Calculated properties

HSE06 predicts that orthorhombic Al₂Ga₂SbAs₃ in Pmm2, orthorhombic (biaxial ε∥ = +0.75%, (001) plane) has a unit cell dimension a of 4.137 Å, a b-axis length of 4.138 Å, a length of lattice vector c of 11.50 Å, a theoretical density of 4.554 g/cm³, a mean nearest-neighbour (NN) spacing of 2.502 Å and a distance from antimony to the closest atom in its first coordination shell of 2.611 Å.
HSEsol predicts that monoclinic SiSn in Cm, monoclinic (remark: doubtful) has a calculated bandgap energy of 0.3 eV.
r2SCAN gives Ga2AlP2As in Imm2 (remark: doubtful) a conduction-band effective mass of 0.37 m_0.
r2SCAN+D3(BJ) predicts that SnTi3S8 in C2/m has a cell volume per atom of 20 Å³/atom.
MACE-MPA-0+D3(BJ) (machine-learned potential) predicts that Ca2SiGe3O10 in P-1 has an E_form of -2.5 eV atom⁻¹.
PBEsol predicts that monoclinic Mg₂B₂C in C2/m, monoclinic has a mean nearest-neighbor distance dNN(C) of 1.417 Å and a mean nearest-neighbor distance dNN(B) of 1.417 Å.
r2SCAN predicts that NiSi2 in Fm-3m (-2.25% biaxial strain in the (110) plane, other dimensions held) (remark: without LO-TO splitting) has a highest Γ-point phonon frequency of 375 cm-1.
GW (G0W0 from HSE06) predicts that tetragonal NaLi₂F₃ in I4/mmm, tetragonal has a calculated bandgap energy of 10.6 eV.
MS0 predicts that TaNi2Si2 in Fmmm has a near-Fermi-level density of states (DOS, window half-width ≈ 0.4 eV) of 0.489 states/eV per atom.
r2SCAN gives monoclinic PbHgTeSe in Cm, monoclinic a theoretical density of 7.064 g/cm³, a mean nearest-neighbour (NN) spacing of 2.799 Å, a unit cell dimension a of 13.85 Å, a b-axis length of 4.633 Å, a length of lattice vector c of 9.220 Å and an interaxial angle β in the conventional cell of 102.4 °.
r2SCAN+SOC predicts that MgCdZn4Se2Te4 in C222 has an E_form of -0.7 eV atom⁻¹.
LDA predicts that tetragonal Nb₅Mo₃ in P4/mmm, tetragonal (biaxial ε∥ = -1%, (100) plane) has a calculated bandgap energy of 0.0 eV.
rMS-RPBEl predicts that GeBiTe3 in R-3 (remark: doubtful: it includes the strain energy of another functional's geometry) has an E_form of -0.1 eV atom⁻¹.
vdW-DF-cx gives hexagonal ScHf₅ in P6̄2m, hexagonal a calculated bandgap energy of 0.0 eV.
r2SCAN+rVV10+SOC predicts that rhombohedral Hg₄ZnS₅ in R3m, rhombohedral (remark: doubtful: the gap is so narrow that the bands may be crossed or inverted) has a calculated Eg^dir of 0.024 eV.
HSE06 gives monoclinic PbCd₂ZnSe₄ in Pm, monoclinic (biaxial ε∥ = +2.4%, (001) plane) a calculated Eg^dir of 2.013 eV, an E_strain of 4.221 meV/atom and a mean in-plane stress σ∥ (positive = tensile) of 0.911 GPa.
r2SCAN+D3(BJ) predicts that orthorhombic InGaO₃ in Cmc2₁, orthorhombic ([100] axis strained uniaxially by -1.5%) has a lowest ω_opt(Γ) (< 0 if imaginary) of 69.95 cm-1.
PBEsol predicts that tetragonal ZrCdAg₂ in I4̄m2, tetragonal has a bulk modulus of 116 GPa.
MGGAC gives Ba2ScVO6 in Fm-3m a calculated Eg^dir of 1.875 eV.
r2SCAN predicts that β-Ga2O3 in C2/m (+1.5% biaxial strain in the (010) plane) has a calculated Eg^dir of 2.804 eV. In the lab, unstrained Ga2O3 (β, C2/m) shows a smallest direct gap of 4.9 eV (ARPES).
PBEsol predicts that cubic Ta₃Zn in Pm3̄n, cubic has a cell volume per atom of 17 Å³/atom.
r2SCAN predicts that tetragonal La₂Co₂O₃S₂ in I4/mmm, tetragonal (remark: not the ground state) has a calculated bandgap energy of 0.0 eV.
HSE12s+SOC predicts that Hf3Si4C7 in R3m (remark: doubtful) has a harmonic average of the effective mass of holes over crystal directions of 1.533 m_0.
HSEsol predicts that cubic Sr₃GaO in Pm3̄m, cubic has a calculated bandgap energy of 0.0 eV.
LDA gives CsCl-type RuAl (ε_biax = +1.5% in the (110) plane, all other strains zero) a lowest ω_opt(Γ) (< 0 if imaginary) of 296.5 cm-1.
HSE06 predicts that orthorhombic ScBiAs₂O₈ in Pnc2, orthorhombic has a harmonic average of the effective mass of holes over crystal directions of 0.865 m_0 and an enthalpy of mixing ΔH_mix from the Pbcn end members BiAsO₄ and ScAsO₄ of 27.31 meV/atom.
PET-OMat-S (machine-learned potential) gives tetragonal Ta₃NbCr₈ in P4̄m2, tetragonal a cell volume per atom of 14 Å³/atom.
HSE06 gives Au2NiIn in I-4m2 a calculated bandgap energy of 0.0 eV.
PBEsol gives monoclinic HfGe in P2₁/m, monoclinic a near-Fermi-level density of states (DOS, window half-width ≈ 0.4 eV) of 0.343 states/eV per atom and a highest Γ-point phonon frequency of the simulation cell of 252.0 cm-1.
HSE06 gives orthorhombic CaAg₂GeS₄ in I222, orthorhombic ([100] axis strained uniaxially by +0.75%) a calculated Eg^dir of 1.730 eV.
r2SCAN gives Au2In2TeSe3 in P1 a static relative permittivity of 12.
LDA gives cubic K₃SbTe₄ in I4̄3m, cubic an E_form of -0.6 eV atom⁻¹.